Calculated properties

Q: What does transition-state theory on HSE06-D3(BJ)//r²SCAN+rVV10 give for the reaction [C2H3O2]* + HfCpCl3 → Cl* + [C2H3O2]Hf(C5H5)Cl2 (HfCpCl3 = trichloro(cyclopentadienyl)hafnium) at a full inhibitor layer of acetic acid (bound by AcOH + OH* → C2H3O2* + H2O; 3.4 per nm²) on amorphous SiO2 film surface with an areal OH density of 4.1/nm² (1.45 nm² supercell, gas pressure 10 Pa) (remark: not checked against measurements; one patch of a glass that a learned potential made; the slab has a lower form; with estimated vibrations)?
A: The Arrhenius activation energy for desorption of the gaseous product at 250 °C is 1.10 eV and the decadic logarithm of the rate constant for release of the gaseous product from the surface in s⁻¹ at 250 °C is 9.3.